| Formula | Space group | Case | Method | Remark | Result |
|---|---|---|---|---|---|
| polar orthorhombic ZrO2 (space group Pca2_1) with 6.25% of the cations replaced by Sc and 3.12% of the anions replaced by F | - | 0 GPa, Zr30Sc2O62F2 quasirandom supercell, single configuration | DFT (PBEsol) | not checked against measurements | Hill bulk modulus 203 GPa; Hill shear modulus 101 GPa |
| amorphous In-Ga-Zn oxide (In:Ga:Zn = 4:2:3) | - | O atom (bonded to 3 In; 2.37 Å from the defect) at interstitial H (charge +1; as a hydroxyl; nearest metals In at 2.6 Å, In at 2.7 Å, Zn at 2.9 Å, In at 3.2 Å and In at 3.3 Å) | LAK on r2SCAN geometries | such values missed their lab check; a learned potential made the glass | quadrupole coupling C_Q of ¹⁷O 3.06 MHz |
| AlN in the flat-layer P6_3/mmc-type hexagonal structure (planarity imposed), 37.5% of cation sites occupied by Sc | - | 0 GPa, Al30Sc18N48 quasirandom supercell, single configuration | HSE06 on r2SCAN+rVV10 geometries | not checked against measurements | highest filled level relative to the wurtzite phase's (aligned at the anions) 1.32 eV; lowest empty level relative to the wurtzite phase's (aligned at the anions) -0.55 eV |
| polar Pca2_1 HfO2(001) slab between the (110) faces of two tungsten electrodes shorted together | - | 8 cation planes thick, bcc W strained to fit the film, abrupt single-domain model, polarization counted from cubic fluorite, planes counted from the interface that the polarization points away from | r2SCAN+rVV10 | not checked against measurements | density of states at the Fermi level in cation plane 1 0.11 per eV per cation; density of states at the Fermi level in cation plane 2 0.0056 per eV per cation; density of states at the Fermi level in cation plane 3 0.00027 per eV per cation; density of states at the Fermi level in cation plane 4 2e-05 per eV per cation; density of states at the Fermi level in cation plane 5 5.7e-05 per eV per cation; density of states at the Fermi level in cation plane 6 0.00069 per eV per cation |
| NiAl(110) slab with Al/Ni termination and a CH3CH(CH2)CH3 adsorbate layer | - | cell cross-section 0.94 nm^2 | optB88-vdW//rev-vdW-DF2 | not checked against measurements; the surface itself rearranges; a forced packing, past saturation | mean formation energy per adsorbate (6.4 per nm², against CH4(g) and H2(g)) 3.32 eV |
| potassium adatom on freestanding polycrystalline-type graphene with a 21.8° tilt grain boundary of pentagon-heptagon (5-7) dislocations | - | - | HSE06+rVV10 on r2SCAN+rVV10 geometries | not checked against measurements | barrier to pass through the sheet from where it lands 14.33 eV |
| BaF2(111) slab | - | reaction Ba* + F* + CH4(g) → Ba(CH3)* + HF(g) at a top Ba atom (originally bonded to 7 F), 1.48 nm^2 surface supercell | rev-vdW-DF2//r2SCAN+rVV10 | not checked against measurements | reaction energy of the ligand's uptake 3.13 eV |
| fully strained (unrelaxed in-plane) epitaxial W layer on Re(0001) | - | - | RPBE | the same calculation in r2SCAN+rVV10 missed its lab check on wetting | energy per atom to add monolayer 1 from the unstrained bulk metal (negative if it wets) 0.44 eV; energy per atom to add monolayer 2 from the unstrained bulk metal 0.35 eV; energy per atom to add monolayer 3 from the unstrained bulk metal 0.42 eV; change in surface energy from the first monolayer, against the bulk metal 1.04 J/m²; binding energy per atom of the first monolayer against free atoms (positive if bound) 7.22 eV; energy per atom to bury the first monolayer under the substrate's top layer 0.17 eV |
| freestanding (111)-oriented HfO2 thin film 5 cation layers thick, cut from the ferroelectric orthorhombic Pca2_1 phase | - | bulk P along [001], H2O surface density of 4 per 45 Å² on each of the two faces | r2SCAN+rVV10 | not checked against measurements; includes the effect of the field from its faces' net charge | excess stress per face along the cell's 7.11 Å edge (positive if tensile) -1.06 N/m; excess stress per face perpendicular to the cell's 7.11 Å edge (positive if tensile) -0.48 N/m; magnitude of the shear excess stress per face along the cell's 7.11 Å edge 0.49 N/m |
| bare Ir(111) | - | surface Ir atom (bonded to 9 Ir, and to Cr of the adsorbate; level with the adsorbate-free surface's top heavy atom; one of 2 alike) beside reacted Cr(CO)6 (split into C4CrO4 (on Ir) and 2 × CO (on Ir)), coverage 0.98 per nm² | r2SCAN ΔSCF on r2SCAN+rVV10 geometries | its lab check passed, but had no case like this; other products may be lower | core-level Ir 4f7/2 binding energy (from the Fermi level, calibrated to one measured line) 60.38 eV; core-level Ir 4f7/2 binding-energy shift (relative to the substrate's own line) -0.43 eV; initial-state part of the Ir 4f7/2 shift (relative to the substrate's own line) -0.44 eV; final-state (screening) part of the Ir 4f7/2 shift (relative to the substrate's own line) 0.01 eV |
| amorphous 4:1:1 indium-gallium-zinc oxide | - | O atom (bonded to 3 In at 2.07 to 2.23 Å), melt-quench model no. 2, without defects | DFT (r2SCAN) | such values missed their lab check; a learned potential made the glass | quadrupole coupling C_Q of ¹⁷O 4.91 MHz; field-gradient asymmetry η 0.87 |
| H at the symmetric tilt GB in hcp Ru with boundary plane (10-13) and tilt axis [1-210] | - | at interstitial sites, 1.5 atoms nm⁻² of solute | r2SCAN + Landauer transport | this method missed its lab check on pure metals' clean boundaries; may not be converged | specific resistance added to the clean boundary's 0.004 fΩ m²; specific resistance 0.322 fΩ m²; mean electron reflection probability 36.2 %; Landauer conductance per area 1.124 ×10¹⁵ S/m² |
| β-N4Si3 | #176 | C interstitial defect, charge-state-specific ground-state geometry | hybrid DFT (HSE06) | the supercell may bias an open shell's anisotropy; not checked against measurements | transition level above the valence band top at a hydrostatic volume change of -1.5% (0/-1) 2.407 eV; transition level above the valence band top at a hydrostatic volume change of +1.5% (0/-1) 2.424 eV; transition level above the valence band top at -2% biaxial strain in the (001) plane (0/-1) 2.220 eV; transition level above the valence band top at +2% biaxial strain in the (001) plane (0/-1) 2.581 eV; transition level above the valence band top at -1% strain under uniaxial stress along [100] in the most favourable orientation (0/-1) 2.407 eV; transition level above the valence band top at +1% strain under uniaxial stress along [100] in the most favourable orientation (0/-1) 2.459 eV |
| hydroxylated α-Al2O3(0001), with 15.3 bridging OH per nm² | - | C atom (in C3H7AlO; bonded to 3 H and C; one of 2 alike) of the adsorbed product of the step O-H* + O-AlMe(OiPr)* → (O)2Al(OiPr)* + CH4 (earlier: AlMe2(OiPr) monomer binds at O-H and loses Me as CH4), coverage 0.73 per nm² | r2SCAN ΔSCF on r2SCAN+rVV10 geometries | not checked against measurements; the product may have lower forms | core-level C 1s binding-energy shift (relative to C bonded to 3 H and C in gaseous AlMe2(OiPr)) -1.11 eV; initial-state part of the C 1s shift (relative to C bonded to 3 H and C in gaseous AlMe2(OiPr)) -0.52 eV; final-state (screening) part of the C 1s shift (relative to C bonded to 3 H and C in gaseous AlMe2(OiPr)) -0.59 eV |
| HfO2 + 6.25 at.% Al (cation basis), orthorhombic Pbca, antipolar, with 1.56% of O sites empty to balance the dopant charge | - | ε_xx = ε_yy = 0% referred to the polar phase's (001) plane, this phase's own lowest-energy orientation, one SQS realization, Hf30Al2O63 | DFT (r2SCAN) | not checked against measurements | energy relative to the polar Pca21 film 5.4 meV per formula unit |
| the reaction Al(CH3CH(CH2)CH3)(N(CH3)2)* → Al(N(CH3)2)* + CH3CH(CH2)CH3* on Al-terminated γ-TiAl(110) | - | - | harmonic transition-state theory on RPBE//rev-vdW-DF2 | - | log10 of the forward rate constant in s⁻¹ (200 °C) 3.7; log10 of the forward rate constant in s⁻¹ (300 °C) 5.3; log10 of the forward rate constant in s⁻¹ (400 °C) 6.4; log10 of the backward rate constant in s⁻¹ (300 °C, per site at unit coverages) 11.6 |
| SiC | P63mc | Te on Si's site at the stacking fault (4,1) on (0001), 4H polytype, Zhdanov numbers counted towards the Si face, charge 0, relative to its hexagonal site in the bulk | HSE06 on r2SCAN geometries (VASP) | not checked against measurements | site energy (0.3 Å from the fault's middle towards the cation face, in cubic stacking) -0.256 eV; site energy (2.2 Å from the fault's middle towards the anion face, in cubic stacking) -0.293 eV |
| elementary step SiICH3* → SiCH3* + I* on the Si-terminated (210) surface of TiSi (cell with b < c < a) | - | - | harmonic transition-state theory on r2SCAN+rVV10//rev-vdW-DF2 | the same calculation in rev-vdW-DF2 missed its lab check on barriers | log10 of the forward rate constant in s⁻¹ (200 °C) 10.7; log10 of the forward rate constant in s⁻¹ (300 °C) 11.1; log10 of the forward rate constant in s⁻¹ (400 °C) 11.3; log10 of the backward rate constant in s⁻¹ (300 °C, per site at unit coverages) 13.0 |
| AlN, layered hexagonal, buckling suppressed by constraint, cation-site dopants Ca (25%) and Si (25%) | - | 0 GPa, Al24Ca12Si12N48 quasirandom supercell, single configuration | DFT (LDA) | not checked against measurements | lattice constant a 3.403 Å; lattice constant c 4.317 Å |
| AlI2(ads) → AlI(ads) + I(ads) on Al-terminated Al3Ti(110) | - | - | harmonic transition-state theory on rev-vdW-DF2 | this method missed its lab check on barriers | log10 of the forward rate constant in s⁻¹ (200 °C) 9.8; log10 of the forward rate constant in s⁻¹ (300 °C) 10.2; log10 of the forward rate constant in s⁻¹ (400 °C) 10.6; log10 of the backward rate constant in s⁻¹ (300 °C, per site at unit coverages) 12.7 |
| (111) face of TiN with a full O adlayer, one-third H-capped, occupying the positions of the missing next N layer | - | B atom (bonded to 3 F, and to O of the surface) of intact adsorbed BF3, θ = 1.08 nm⁻² | r2SCAN+rVV10 | an idealized termination | bond length B-F 1.39 Å; bond length B-O (to the surface) 1.52 Å; height above the adsorbate-free surface's top heavy atom 1.5 Å |
| step in which adsorbed HCOOH and adsorbed Cl react to give adsorbed HCOO and adsorbed HCl on W(110) | - | - | harmonic transition-state theory on r2SCAN+rVV10//rev-vdW-DF2 | the same calculation in rev-vdW-DF2 missed its lab check on barriers; a lower path, on which other bonds change too, may exist | log10 of the forward rate constant in s⁻¹ (200 °C, per site at unit coverages) -2.5; log10 of the forward rate constant in s⁻¹ (300 °C, per site at unit coverages) 0.4; log10 of the forward rate constant in s⁻¹ (400 °C, per site at unit coverages) 2.4; log10 of the backward rate constant in s⁻¹ (300 °C, per site at unit coverages) 10.2 |
| gas-phase reaction ZnCl(NHiPr) → ZnCl + NHiPr | - | - | a collision-limit estimate on r2SCAN-D4//PBE0-D3(BJ) | not checked against measurements | log10 of an upper bound on the high-pressure rate constant in s⁻¹ (200 °C) -14.2; log10 of an upper bound on the high-pressure rate constant in s⁻¹ (300 °C) -8.4; log10 of an upper bound on the high-pressure rate constant in s⁻¹ (400 °C) -4.4 |
| bulk solid phase of HfF4 | C2/c | etch reaction HfF4(s) + pyridine(g) → HfF4(py)(g) (py = pyridine) | rev-vdW-DF2//r2SCAN+rVV10 | only r2SCAN+rVV10 has a lab check's verdict | overall reaction energy per atom removed 0.92 eV |
| acid-hydrolytic rupture of the Si–N linkage of Si(OH)3-NH2 (a molecular model of silicon nitride) by H3O⁺ in aqueous media | - | 2 extra explicit H2O, [etchant] = 1 M, associative pathway | PBE0-D3(BJ)/SMD//B3LYP-D4 | this method missed its lab check; the change with temperature is unreliable; ωB97M-V's Si-N barriers are far below those from measured etch rates | log10 of the Eyring rate per bond in s⁻¹ (80 °C, 1 mol/L of etchant) 8.4; log10 of the Eyring rate per bond in s⁻¹ (160 °C, 1 mol/L of etchant) 9.4 |
| Al3Os2 | #139 | - | DFT (PBEsol) | not checked against measurements | ballistic conductance per area (across the (001) plane) 0.240 ×10¹⁵ S/m²; ballistic conductance per area (across the (100) plane) 0.565 ×10¹⁵ S/m²; ballistic conductance per area (across the (110) plane) 0.594 ×10¹⁵ S/m²; ballistic conductance per area (across the (101) plane) 0.555 ×10¹⁵ S/m²; ballistic conductance per area (across the (111) plane) 0.589 ×10¹⁵ S/m²; ballistic conductance per area (mean over all planes) 0.497 ×10¹⁵ S/m² |
| methylated a-SiO2 representing SiOCH, with surface densities of 2.8 nm⁻² for Si-CH3 and 1.4 nm⁻² for OH | - | reaction O-H* + B2H6 → O-BH2* + BH3* + H2 (with further changes of bonds), simulation cell cross-section 1.45 nm² | rev-vdW-DF2//r2SCAN+rVV10 | not checked against measurements; one patch of a glass that a learned potential made; the slab may have a lower form | reaction energy (from the separated reactants to the separated products, with the surface annealed) 0.08 eV |
| bare AlN(10-10) surface | - | W atom (in F4W; bonded to 4 F, and to 2 N of the surface) of reacted WF6 (split into F4W (on Al and N) and 2 × F (on Al)), θ = 1.08 nm⁻² | r2SCAN ΔSCF on r2SCAN+rVV10 geometries | its lab check passed, but had no case like this; its calibration, in a metal, may not carry over; other products may be lower; less sure, as electrons probably drifted into a level that the hole pulls down; less sure for a transition metal in a compound | core-level W 4f7/2 binding energy (from the vacuum level of the adsorbate-free surface, calibrated to one measured line) 40.08 eV |
| CW2 | #162 | Ru interstitial defect | DFT (r2SCAN) | not checked against measurements | solution energy (against bulk Ru) 5.04 eV |
| Pca2₁ Hf0.5Zr0.5O2 with 6.25% B on cation sites, compensated by vacancies on 1.56% of O sites | - | 0 GPa, Hf15Zr15B2O63 quasirandom supercell, single configuration, single domain, 1-axis on the long axis, 3-axis on the polarization vector as defined from cubic fluorite | r2SCAN+rVV10 | not checked against measurements | elastic constant C44 76 GPa; elastic constant C55 60 GPa; elastic constant C66 100 GPa |
| GaAl7N8 | Cm | Ti on Al's site, an ordered alloy, on the 4b site with 4 N neighbours at a mean 1.89 Å, with the pure elements as reservoirs | rev-vdW-DF2 with HSE06 band edges | not checked against measurements | formation energy with Fermi level in mid gap 0.45 eV; most stable charge with Fermi level in mid gap 1 e |
| C5Me5H adsorbed on bare Cu(111) | - | not dissociated, surface concentration 1.14E14 cm-2 | r2SCAN+rVV10 | - | net Bader charge on the adsorbate -0.03 e; work function change on adsorption -1.10 eV |